tetragonal Al2Cu2PtRhTi2 (space group P-4m2), substitutional Ag impurity at the Pt site, 1 in every 4 substituted; r2SCAN; D(E) averaged from about 0.4 eV below to about 0.4 eV above EF: 0.500 states/eV per atom